Within r2SCAN+rVV10, the reaction O-[C4H12NSi]* + HfI4 → O-HfI3* + [C4H12NSi]I at a full inhibitor layer of bis(dimethylamino)dimethylsilane (bound by SiMe2(NMe2)2 + H* → SiC4H12N* + C2H7N; 2.1 per nm²) on amorphous SiO2 with 4.1 OH per nm² (1.45 nm² cell) (remark: one patch of a glass that a learned potential made; the slab has a lower form) is found to have a Bader charge of the reacting O atom at the transition state of -1.61 e, a Bader charge of the reacting Si atom at the transition state of 2.85 e, a Bader charge of the reacting Hf atom at the transition state of 2.21 e and a Bader charge of the reacting I atom at the transition state of -0.51 e.
Within r2SCAN+rVV10, the reaction O-H* + MoO2Cl2 → O-MoO2Cl* + HCl at a full inhibitor layer of CF3C2H4SH (bound by CF3C2H4SH + OH* → C3H4SF3* + H2O; 2.7 per nm²) on amorphous Al2O3 with 7.2 OH per nm² (1.11 nm² cell) (remark: an unconfirmed saddle; one patch of a glass that a learned potential made; the slab has a lower form) is found to have a Bader charge of the reacting O atom at the transition state of -1.41 e, a Bader charge of the reacting H atom at the transition state of 0.43 e, a Bader charge of the reacting Mo atom at the transition state of 2.53 e and a Bader charge of the reacting Cl atom at the transition state of -0.45 e.
The reaction O-H* + MoCl5 → O-MoCl4* + HCl at a full inhibitor layer of 3-hexyne (bound by hexyne + H* → C6H11*; 2.5 per nm²) on non-crystalline HfO2 with 6.7 surface OH groups per square nanometer (A = 1.19 nm² per cell) was studied in r2SCAN+rVV10 (remark: an unconfirmed saddle; one patch of a glass that a learned potential made), where its Bader charge of the reacting O atom at the transition state equals -1.13 e, its Bader charge of the reacting H atom at the transition state equals 0.45 e, its Bader charge of the reacting Mo atom at the transition state equals 1.99 e and its Bader charge of the reacting Cl atom at the transition state equals -0.45 e.
Within r2SCAN+rVV10, the reaction O-[C5H13O2Si]* + Ru(EtCp)2 → O-Ru(EtCp)* + [C5H13O2Si]EtCp* (Ru(EtCp)2 = bis(ethylcyclopentadienyl)ruthenium) at a full inhibitor layer of trimethoxy(propyl)silane (bound by Si(nPr)(OMe)3 + H* → SiC5H13O2* + CH4O; 2.3 per nm²), less one molecule per cell, on hydroxylated monoclinic ZrO2(-111), with 4.5 bridging OH per nm² (1.33 nm² cell) is found to have a Bader charge of the reacting O atom at the transition state of -1.24 e, a Bader charge of the reacting Si atom at the transition state of 3.08 e, a Bader charge of the reacting Ru atom at the transition state of 0.81 e and a Bader charge of the reacting C atom at the transition state of -0.54 e.